1. ZrTiCo2Si2 (Imma, orthorhombic): OFR2 formation enthalpy -0.78 eV per atom
2. Li2HgGeS2Te2 (C2, monoclinic): DFT-PBEsol formation enthalpy -0.58 eV per atom